{"compound": "the gas-phase dissociative ionization e⁻ + Al(OMe)3 → Al(OMe)2 + OCH3⁺ (rearranged) + 2 e⁻", "method": "r2SCAN-D4//ωB97X-D3(BJ)", "remark": "not checked against measurements", "minimum energy thermochemically required for the reaction at 0 K [eV]": 12.02}
{"compound": "the gas-phase ion-pair formation e⁻ + NiH2 → NiH⁺ + H⁻ + e⁻", "method": "r2SCAN-D4//ωB97X-D3(BJ)", "remark": "not checked against measurements; a ground state's spin is unsure", "minimum energy thermochemically required for the reaction at 0 K [eV]": 10.07}
{"compound": "electron-impact fragmentation of HfH2Cl gas into the cation HfHCl⁺ and the atomic anion H⁻", "method": "r2SCAN-D4//ωB97X-D3(BJ)", "remark": "not checked against measurements", "minimum energy thermochemically required for the reaction at 0 K [eV]": 9.64}
{"compound": "gas-phase dissociative ionization e⁻ + InMe(OMe)2 → In(OMe)2 + CH3⁺ + 2 e⁻", "method": "PBE0-D3(BJ)//ωB97X-D3(BJ)", "remark": "not checked against measurements", "minimum energy thermochemically required for the reaction at 0 K [eV]": 12.47}
{"compound": "gas-phase dissociative ionization e⁻ + TeCl(OMe) → TeCl⁺ + OCH3 + 2 e⁻", "method": "r2SCAN-D4//ωB97X-D3(BJ)", "remark": "not checked against measurements", "minimum energy thermochemically required for the reaction at 0 K [eV]": 10.83}
{"compound": "e + ReOCl3 → O + ReCl3+ + 2e (dissociative ionization, gas phase)", "method": "CCSD(T)//ωB97X-D3(BJ)", "remark": "not checked against measurements; some of this molecule's thresholds have a large triples correction", "minimum energy thermochemically required for the reaction at 0 K [eV]": 14.59}
{"compound": "the gas-phase dissociative electron attachment e⁻ + SiMe2(OSiMe3)2 → (CH3)2SiOSi(CH3)2OSi(CH3)3 + CH3⁻", "system": "parent molecule: octamethyltrisiloxane", "method": "ωB97M-V//ωB97X-D3(BJ)", "remark": "not checked against measurements", "minimum energy thermochemically required for the reaction at 0 K [eV]": 4.05}
{"compound": "the gas-phase dissociative electron attachment e⁻ + FeCpCl → FeCl + Cp⁻", "method": "r2SCAN-D4//ωB97X-D3(BJ)", "remark": "not checked against measurements; a ground state's spin is unsure", "minimum energy thermochemically required for the reaction at 0 K [eV]": 2.11}
{"compound": "the gas-phase dissociative electron attachment e⁻ + CoCl2(OH) → CoCl2 + OH⁻", "method": "r2SCAN-D4//ωB97X-D3(BJ)", "remark": "not checked against measurements", "minimum energy thermochemically required for the reaction at 0 K [eV]": 0.89}
{"compound": "the gas-phase ion-pair formation e⁻ + TeMe(CF3) → Te(CF3)⁻ + CH3⁺ + e⁻", "method": "CCSD(T)//ωB97X-D3(BJ)", "remark": "not checked against measurements", "minimum energy thermochemically required for the reaction at 0 K [eV]": 9.49}
{"compound": "the gas-phase dissociative ionization e⁻ + PCl2(NHMe) → PCl2 + NHMe⁺ (rearranged) + 2 e⁻", "method": "PBE0-D3(BJ)//ωB97X-D3(BJ)", "remark": "not checked against measurements", "minimum energy thermochemically required for the reaction at 0 K [eV]": 9.27}
{"compound": "the gas-phase dissociative electron attachment e⁻ + In(OMe) → In⁻ + OCH3", "method": "r2SCAN-D4//ωB97X-D3(BJ)", "remark": "not checked against measurements; an atom's spin-orbit lowering may be too small", "minimum energy thermochemically required for the reaction at 0 K [eV]": 2.83}
{"compound": "the gas-phase dissociative electron attachment e⁻ + SiH(NSi2H6) → Si(NSi2H6) + H⁻", "method": "B2GP-PLYP-D3(BJ)//ωB97X-D3(BJ)", "remark": "not checked against measurements", "minimum energy thermochemically required for the reaction at 0 K [eV]": 2.60}
{"compound": "gas-phase dissociative ionization e⁻ + TaCl4(NEtMe) → TaCl4 + NEtMe⁺ (rearranged) + 2 e⁻", "method": "ωB97M-V//ωB97X-D3(BJ)", "remark": "not checked against measurements", "minimum energy thermochemically required for the reaction at 0 K [eV]": 8.36}
{"compound": "O⁻ production by DEA to gas-phase SiO2 with SiO as the neutral fragment", "method": "CCSD(T)//ωB97X-D3(BJ)", "remark": "not checked against measurements", "minimum energy thermochemically required for the reaction at 0 K [eV]": 2.95}
{"compound": "gas-phase ion-pair formation e⁻ + TiF4(py) → TiF3(py)⁺ + F⁻ + e⁻", "system": "py: pyridine", "method": "PBE0-D3(BJ)//ωB97X-D3(BJ)", "remark": "not checked against measurements", "minimum energy thermochemically required for the reaction at 0 K [eV]": 8.56}